DFT results

We ran r2SCAN on the Si_Ge defect in Ni2In-type MnCoGe (1/12 substitution) and found that its unit-cell parameter a is 4.057 angstrom, its c-axis lattice parameter is 5.325 angstrom, its average bond length at the dopant site (11 nearest neighbors) is 2.552 angstrom and its relative variation of the volume per atom is -0.550 %.

We ran HSE06 on the Pt_Ge defect in Zr3GeO8 in No. 121 (1/4 substitution) and found that its unit-cell parameter a is 5.028 angstrom, its c-axis lattice parameter is 10.45 angstrom, its average bond length at the dopant site (4 nearest neighbors) is 1.963 angstrom and its relative variation of the volume per atom is 0.970 %.

When Ba2Pt5Ga4 in Fmmm is calculated with r2SCAN, the unit-cell parameter a is 5.773 angstrom, the lattice parameter b is 10.29 angstrom and the c-axis lattice parameter is 15.30 angstrom.

We ran PBEsol on the Zn_Co defect in Ir2CoNi in No. 139 (Zn doping level: 11.1%) and found that its unit-cell parameter a is 3.721 angstrom, its c-axis lattice parameter is 7.111 angstrom, its average bond length at the dopant site (12 nearest neighbors) is 2.627 angstrom and its relative variation of the volume per atom is 0.654 %.